According to PET-OMat-S (machine-learned potential), a (110)-oriented FeCo2Ni surface (space group P4mm) (t_film = 7.0 Å) has an E_surf of 2.54 J/m².

According to MACE-MPA-0 (machine-learned potential), a (100)-oriented Fe3Al4 surface (space group I4/mmm) (t_film = 7.4 Å) has an E_surf of 1.86 J/m².

At the PBEsol level, the (010) surface of Cs2Cd2OSe2 (space group C2/m) (6.5 Å film) shows an E_surf of 0.38 J/m².

According to LDA, a (010)-oriented surface of SrS3 (strontium trisulfide) (space group Aea2) (t_film = 12.1 Å) (remark: doubtful: it includes the strain energy of another functional's geometry) has an E_surf of 0.40 J/m².

According to LDA, a (100)-oriented Ga3Al2As5 surface (space group I-4m2) (t_film = 4.0 Å) (remark: doubtful: it includes the strain energy of another functional's geometry) has an E_surf of 0.72 J/m².

At the r2SCAN level, the (100) surface of In3Ga2Sn2 (space group C2/m) (10.2 Å film) shows an E_surf of 0.45 J/m².

At the r2SCAN level, a (11-20)-oriented In2Al3P5 surface (space group R3m) (t_film = 4.0 Å) shows an E_surf of 0.68 J/m².

At the LDA level, a (0001)-oriented Pt3Cu2 surface (space group R-3m) (t_film = 10.8 Å) (remark: doubtful: it includes the strain energy of another functional's geometry) shows an E_surf of 1.66 J/m².

According to r2SCAN, a (001)-oriented InAl8 surface (space group I4/mmm) (t_film = 8.0 Å) has an E_surf of 0.90 J/m².

According to r2SCAN, the (100) surface of BaMnAs2O8 (space group C2/m) (4.0 Å film) (remark: not the ground state) has an E_surf of 1.48 J/m².

According to PBEsol, a (100)-oriented ZrTa2N surface (space group P4/nmm) (t_film = 9.9 Å) has an E_surf of 2.71 J/m².

According to HSEsol, a (100)-oriented SrMg2InGe surface (space group I4mm) (t_film = 9.1 Å) (remark: doubtful: it includes the strain energy of another functional's geometry) has an E_surf of 0.90 J/m².